{"compound": "cubic AgSnSb", "space_group": "F-43m", "method": "vdW-DF-cx", "lowest zone-centre optic mode frequency (negative when imaginary) [cm⁻¹]": 64.99}
{"compound": "Pt7Si", "space_group": "Fm-3m", "method": "GGA-PBEsol", "lowest zone-centre optic mode frequency (negative when imaginary) [cm⁻¹]": -105.2}
{"compound": "hexagonal Sc4InSnC2", "space_group": "P-6m2", "method": "HSE06 hybrid DFT", "lowest zone-centre optic mode frequency (negative when imaginary) [cm⁻¹]": 61.26}
{"compound": "FeCo4Ni4", "space_group": "I4/mmm", "method": "PET-OMat-S (machine-learned potential)", "lowest zone-centre optic mode frequency (negative when imaginary) [cm⁻¹]": 164.1}
{"compound": "monoclinic XeC2O4F2", "space_group": "C2/m", "method": "r²SCAN+D3(BJ)", "lowest zone-centre optic mode frequency (negative when imaginary) [cm⁻¹]": 58.76, "direction-averaged optical dielectric constant": 2.133, "n∞ (orientational average)": 1.460}
{"compound": "tetragonal ordered In0.4Ga0.2Al0.4N", "space_group": "I-4m2", "method": "GGA-PBEsol", "lowest zone-centre optic mode frequency (negative when imaginary) [cm⁻¹]": 84.68}
{"compound": "tetragonal TaFeNi2", "space_group": "I4/mmm", "method": "EAM (force field)", "lowest zone-centre optic mode frequency (negative when imaginary) [cm⁻¹]": 153.6}
{"compound": "triclinic C8H5ClP4", "space_group": "P-1", "method": "PET-OMat-S+D3(BJ) (machine-learned potential)", "lowest zone-centre optic mode frequency (negative when imaginary) [cm⁻¹]": 45.65}
{"compound": "Mg2CuO2Cl2", "space_group": "I4/mmm", "method": "MACE-MPA-0 (machine-learned potential)", "lowest zone-centre optic mode frequency (negative when imaginary) [cm⁻¹]": -125.8}
{"compound": "Mg2Cd2HgTe5", "space_group": "Cm", "method": "PET-MAD-S 1.6 (machine-learned potential)", "lowest zone-centre optic mode frequency (negative when imaginary) [cm⁻¹]": 21.46}
{"compound": "monoclinic Co7Sn3", "space_group": "C2/m", "method": "MACE-MPA-0 (machine-learned potential)", "lowest zone-centre optic mode frequency (negative when imaginary) [cm⁻¹]": 44.64}
{"compound": "trigonal Rh2In3", "space_group": "P-3m1", "method": "MACE-MPA-0 (machine-learned potential)", "lowest zone-centre optic mode frequency (negative when imaginary) [cm⁻¹]": 93.80}
{"compound": "cubic Zr3GaC", "space_group": "Pm-3m", "method": "HSE06 hybrid DFT", "lowest zone-centre optic mode frequency (negative when imaginary) [cm⁻¹]": 117.6}
{"compound": "rhombohedral CH6BF4N3", "space_group": "R3m", "method": "r²SCAN+D3(BJ)", "lowest zone-centre optic mode frequency (negative when imaginary) [cm⁻¹]": 45.85}
{"compound": "ScPt5Sb", "space_group": "P4/mmm", "method": "PET-MAD-S 1.6 (machine-learned potential)", "lowest zone-centre optic mode frequency (negative when imaginary) [cm⁻¹]": 69.96}
{"compound": "trigonal Co3Fe2Pt", "space_group": "P3m1", "method": "GGA-PBEsol", "lowest zone-centre optic mode frequency (negative when imaginary) [cm⁻¹]": 47.57}